Computed values

[rev-vdW-DF2] Ru(10-10) with adsorbed H₂O and no other surface species or termination layer, 1.09 intact molecules per nm²: shortest O(adsorbate)-Ru(surface) bond length = 2.26 Å